Computed values

formula; case; theory; remark; result
3-atom In cluster on bare Ti-terminated TiN(111); lowest-energy geometry found, no chemical reaction with the support; PBEsol; "the same calculation in r2SCAN+rVV10 missed its lab check; the slab's magnetism may be an artefact"; "average adatom–adatom binding energy per atom of the cluster, isolated-adatom reference (positive = attractive) 0.27 eV; E_(N−1) + E_1 − E_N (adsorbed clusters and isolated adatom) 0.50 eV; mean adsorption energy per atom relative to free atoms (positive = exothermic) 3.54 eV"
Ir_5 supported on α-cristobalite SiO₂(101) with Si-CH₃ groups at a coverage of 4.9 nm⁻²; lowest-energy geometry found, no chemical reaction with the support; r2SCAN+rVV10; "this method missed its lab check; rests on an intact structure that is metastable against reacting with the surface"; "average adatom–adatom binding energy per atom of the cluster, isolated-adatom reference (positive = attractive) 3.27 eV; E_(N−1) + E_1 − E_N (adsorbed clusters and isolated adatom) 3.70 eV; E_form per atom (vs. bulk metal) 3.67 eV; mean adsorption energy per atom relative to free atoms (positive = exothermic) 3.91 eV; dissociation energy into adsorbed 3-atom and 2-atom clusters 4.21 eV"